Computed values

| compound | space group | method | result |
|---|---|---|---|
| NiIr4 | I4/m | DFT-r2SCAN | electrons per atom (filled shells, Ni 3d) 8.7; band centre from the Fermi level (filled shells, Ni 3d) -2.24 eV; electrons per atom (filled shells, Ir 5d) 7.9; band centre from the Fermi level (filled shells, Ir 5d) -3.86 eV |
| Ca5ZnGa4 | P4/mmm | DFT-r2SCAN | interband ε2 (3 eV) 7.6; interband ε2 (5 eV) 4.7 |
| Ag2MgAsSe4 | I-4 | r²SCAN+rVV10 | mean Bader basin volume (Ag) 23.6 Å³; mean Bader basin volume (Mg) 7.0 Å³; mean Bader basin volume (As) 20.7 Å³; mean Bader basin volume (Se) 33.7 Å³ |
| Ba3FeRhO6 | R-3c | r²SCAN+U shifted to the HSE06 gap | refractive index at long wavelengths 2.19; electronic permittivity 4.78; refractive index at 589 nm 2.27; birefringence at long wavelengths 0.195; birefringence at 589 nm 0.267; Abbe number 16 |
| Ta4CoNi | P4/mcc | DFT-r2SCAN | resistivity times mean free path along worst axis 13.9 ×10⁻¹⁶ Ω m² |
| Ba4LaPu3O12 | C2/m | r²SCAN+U | calculated band gap 1.23 eV |
| Pb2V3O9 | P1 | r²SCAN+U | elastic constant (C24) 1.0 GPa; elastic constant (C25) -0.4 GPa; elastic constant (C26) -1.7 GPa; elastic constant (C34) 9.8 GPa; elastic constant (C35) 2.4 GPa; elastic constant (C36) -6.8 GPa |
| Fe2CoNi3 | Cmmm | DFT-r2SCAN | volume 11.0 Å³ per atom |
| Li3PuTi2Se6 | C2/m | DFT-r2SCAN | mean Bader charge (Li) 0.90 e; mean Bader charge (Pu) 1.67 e; mean Bader charge (Ti) 1.62 e; mean Bader charge (Se) -1.27 e |
| PbMgCoF6 | P-31c | r²SCAN+U shifted to the HSE06 gap | onset of direct absorption at 1 per μm 5.70 eV; calculated onset above band gap 0.66 eV; onset of direct absorption at 10 per μm 6.58 eV; direct absorption at 589 nm 0.00 per μm; efficiency of an ideal solar cell 0.5 μm thick by direct absorption 0.0 % |
| BaMn2AsP | I4mm | DFT-r2SCAN | shear modulus 32.8 GPa; Young's modulus 81.3 GPa; Poisson ratio 0.24; density 5.25 g/cm³; hydrostatic bulk modulus 52.2 GPa; universal anisotropy index 0.37 |
| Cs3La2YO6 | C2/m | DFT-r2SCAN | formation energy -2.82 eV per atom |
| C14H18Br2N2Pd | P-1 | r²SCAN+rVV10 | bulk modulus 12 GPa |
| K6Co2O5 | P4_2/mnm | r²SCAN+U shifted to the HSE06 gap | refractive index at 589 nm (across c) 1.80; refractive index at 589 nm (along c) 1.79 |
| Ag2CdIn2 | C2/m | DFT-r2SCAN | interband ε2 (0.5 eV) 44; interband ε2 (0.75 eV) 29; interband ε2 (1 eV) 28; interband ε2 (1.25 eV) 37; interband ε2 (1.5 eV) 44; interband ε2 (2 eV) 34 |
| Ca6Pd3Cu | P2_1/m | DFT-r2SCAN | mean Bader basin volume (Ca) 17.6 Å³; mean Bader basin volume (Pd) 43.8 Å³; mean Bader basin volume (Cu) 36.1 Å³ |
| TiRhCuGa | F-43m | DFT-r2SCAN | reflectance (450 nm) 46 %; reflectance (550 nm) 50 %; reflectance (633 nm) 56 %; reflectance (650 nm) 57 % |
| MgRh2SnO6 | R3 | DFT-r2SCAN | electrons per atom (filled shells, Rh 4d) 7.3; band centre from the valence band top (filled shells, Rh 4d) -2.12 eV; electrons per atom (filled shells, Sn 5s) 0.7; band centre from the valence band top (filled shells, Sn 5s) -7.16 eV; electrons per atom (filled shells, Sn 5p) 0.8; band centre from the valence band top (filled shells, Sn 5p) -5.53 eV |
| Hf2GeN | P6_3/mmc | DFT-r2SCAN | bulk modulus 181 GPa |
| CaMgTe2 | Pmmn | r²SCAN+rVV10 | volume 29.0 Å³ per atom |
| Fe2CoGe | P4/mmm | DFT-r2SCAN | plasma frequency 6.28 eV; rms Fermi velocity 5.50 ×10⁵ m/s; resistivity times mean free path 8.23 ×10⁻¹⁶ Ω m²; lowest plasma frequency 6.22 eV; highest plasma frequency 6.32 eV; resistivity times mean free path along best axis 8.11 ×10⁻¹⁶ Ω m² |
| BaFe2(P2O7)F2 | Pmmn | r²SCAN+U | net magnetic moment 0.00 μB per atom |
| Pb2AcPaS6 | R3 | r²SCAN+rVV10 | distance to the next valence band 0.05 eV |
| IrPt2Zn3 | Cmmm | DFT-r2SCAN | mean Bader charge (Ir) -0.67 e; mean Bader charge (Pt) -0.66 e; mean Bader charge (Zn) 0.66 e |
| KTP-type AgTiO(PO4) | - | DFT-r2SCAN | hole mass (along b) 5.1 m_e; hole mass (along a) 6.4 m_e |
| Tb(OH)2Cl | P2_1/m | DFT-r2SCAN | electrons per atom (filled shells, Tb 5d) 1.2; band centre from the valence band top (filled shells, Tb 5d) -2.75 eV; electrons per atom (filled shells, O 2p) 4.9; band centre from the valence band top (filled shells, O 2p) -2.73 eV; electrons per atom (filled shells, H 1s) 0.3; band centre from the valence band top (filled shells, H 1s) -5.44 eV |
| Y2Ni4ZnSn3 | P-4m2 | DFT-r2SCAN | wavelength (dip in reflectance) 510 nm; reflectance (dip in reflectance) 36 % |
| Ti2CuZn | P4/mmm | DFT-r2SCAN | net magnetic moment 0.47 μB per atom |
| K4Tl3MnO8 | C2/m | DFT-r2SCAN | net magnetic moment 0.00 μB per atom |
| YNb2O5N | P1 | DFT-r2SCAN | hole mass (at 13° from [110]) 3.0 m_e; hole mass (at 18° from [1−10]) 10 m_e; hole mass (at 7° from the normal to the ab plane) 47 m_e |
| V2MoSi6 | C222 | DFT-r2SCAN | formation energy -0.46 eV per atom |
| YRhPdSi2 | I-4m2 | DFT-r2SCAN | colour CIELAB (L*) 78; colour CIELAB (a*) -1; colour CIELAB (b*) 10; colour CIELAB (C*) 10 |